Computed values

With HSE06-D3(BJ)//r2SCAN+rVV10, we obtain for the reaction O-H* + HfCl4 → O-HfCl3* + HCl at a full inhibitor layer of butylphosphonic acid (bound by BuPO3H2 + OH* → PC4H10O3* + H2O; 5.4 per nm²) on a-Al2O3 slab with 7.2 surface OH per nm² (cell footprint 1.11 nm²) (remark: not checked against measurements; from a constrained structure, not a true saddle; one patch of a glass that a learned potential made; the reference layer relaxed to a lower form; the slab has a lower form) a transition-state energy relative to the separated reactants of 6.06 eV, a transition-state energy relative to the adsorbed state of 6.54 eV and an inhibitor-induced shift in transition-state energy (inhibited minus uninhibited surface, each at its best site) of 7.94 eV.
Calculations on the reaction O-H* + MoCl5 → O-MoCl4* + HCl at a full inhibitor layer of 2,2,6,6-tetramethyl-3,5-heptanedione (enol) (bound by Hthd + OH* → C11H19O2* + H2O; 1.4 per nm²), less one molecule per cell, on a-SiO2 slab with 4.1 surface OH per nm² (cell footprint 1.45 nm²) with r2SCAN+rVV10 (remark: not checked against measurements; from a constrained structure, not a true saddle; one patch of a glass that a learned potential made; the products lie above the transition state; the slab has a lower form) yield a transition-state energy relative to the separated reactants of -0.75 eV and an inhibitor-induced shift in transition-state energy (inhibited minus uninhibited surface, each at its best site) of -0.34 eV.
With r2SCAN+rVV10, we obtain for the reaction Mo(NtBu)2(NMe2)2 → Mo(NtBu)2(NMe2)* + NMe2* (Mo(NtBu)2(NMe2)2 = bis(tert-butylimido)bis(dimethylamido)molybdenum) at a full inhibitor layer of butanal (bound by butanal → C4H7O* + ½ H2; 5.6 per nm²), less one molecule per cell, on pristine (100) surface of TiN (cell footprint 1.78 nm²) (remark: not checked against measurements; an unconfirmed saddle) a transition-state energy relative to the separated reactants of 1.33 eV, a transition-state energy relative to the adsorbed state of 2.16 eV and an inhibitor-induced shift in transition-state energy (inhibited minus uninhibited surface, each at its best site) of 4.35 eV.
Calculations on the reaction Si-CH3 + HCl → Si-Cl + CH4 of one molecule with one Si-CH3 bond in porous organosilicate glass (SiCOH) with two methyl groups to three Si (modelled as Si27C18O45H54) (at one 1.83 Å bond picked as typical, with the attacked Si bonded to 3 O and 1 C, and the leaving C to 3 H and 1 Si at angles of 110°, 110° and 112° to the bond) with r2SCAN on r2SCAN+rVV10 geometries (remark: barely checked against measurements; the glass is a bond-switching model; probably about 0.2 eV too low, to judge by coupled cluster on molecules) yield a transition state energy ETS (referenced to the free gas and pristine glass) of 1.83 eV and an E_act with respect to the molecule's most favorable state next to the bond of 2.04 eV.